Calculations on CuZn(110)/VB(111) with r²SCAN+rVV10 yield a work of separation of 3.51 J/m², a metal–substrate work of adhesion Wa (not exceeding 2σ_metal) of 3.23 J/m², a contact angle of 0 ° and a film–substrate separation of 1.76 Å.

Calculations on tetragonal YSi2(101)/rhombohedral Bi2Te3(0001) with r²SCAN+rVV10 (remark: this method failed a lab check: work of separation) yield a work of separation of 0.87 J/m².

Calculations on R-3m BaSiF6(10-10) on P213 RuGe(100) with r²SCAN+rVV10 yield a work of separation of 0.39 J/m², a shortest interfacial contact distance of 2.27 Å and an interface dipole Δ of -0.24 eV.

Calculations on tetragonal TlInTe2(100)/trigonal Ge2Sb2Te5(0001) with r²SCAN+rVV10 yield a work of separation of 0.24 J/m², a shortest interfacial contact distance of 3.69 Å and an interface dipole Δ of 0.00 eV.

With r²SCAN+rVV10, we obtain for F-43m AlAs(110) on P63/mmc MoS2(0001) a work of separation of 0.25 J/m², a shortest interfacial contact distance of 3.44 Å and an interface dipole Δ of -0.11 eV.

With r²SCAN+rVV10, we obtain for orthorhombic ScGe2(010)/pyrochlore La2Zr2O7(110) (remark: this method failed a lab check: work of separation) a work of separation of 1.58 J/m².

With r²SCAN+rVV10, we obtain for Pmmn Cu3Ge(001) on P4/nmm ThOS(001) (remark: this method failed a lab check: work of separation) a work of separation of 1.03 J/m².

With r²SCAN+rVV10, we obtain for orthorhombic MgB4(101)/zinc-blende AlSb(110) a work of separation of 1.32 J/m², a shortest interfacial contact distance of 2.08 Å and an interface dipole Δ of -1.60 eV.

Calculations on orthorhombic SiS2(110)/delafossite CuCrO2(11-20) with r²SCAN+rVV10 yield a work of separation of 0.47 J/m², a shortest interfacial contact distance of 2.46 Å and an interface dipole Δ of -0.57 eV.

Calculations on cubic Co2MnSi(111)/β-W(111) with r²SCAN+rVV10 yield a work of separation of 6.32 J/m², a shortest interfacial contact distance of 2.42 Å and a contact potential across the interface of -0.15 eV.

Calculations on tetragonal MoSi2(001)/tetragonal Ba3SiO5(001) with r²SCAN+rVV10 (remark: this method failed a lab check: work of separation) yield a work of separation of 1.51 J/m².

Calculations on layered LiNbO2(0001)/rhombohedral ZnTiO3(0001) with r²SCAN+rVV10 yield a work of separation of 1.88 J/m², a shortest interfacial contact distance of 2.03 Å and an interface dipole Δ of -2.14 eV.

Calculations on rhombohedral Sb2Te3(0001)/tetragonal HfO2(101) with r²SCAN+rVV10 yield a work of separation of 0.33 J/m², a shortest interfacial contact distance of 3.21 Å and an interface dipole Δ of -0.20 eV.

With r²SCAN+rVV10, we obtain for orthorhombic Mo2C(101)/rhombohedral KErS2(0001) (remark: this method failed a lab check: work of separation) a work of separation of 0.73 J/m².

Calculations on P21 HfZrO4(001) [ferroelectric hafnia (100)] on Pnma Ca2Ge(001) with r²SCAN+rVV10 yield a work of separation of 1.30 J/m², a shortest interfacial contact distance of 2.30 Å and an interface dipole Δ of 1.13 eV.

With r²SCAN+rVV10, we obtain for orthorhombic AlGaN2(010) [wurtzite (10-10)]/tetragonal AgGaSe2(103) a work of separation of 1.39 J/m², a shortest interfacial contact distance of 1.91 Å and an interface dipole Δ of -0.55 eV.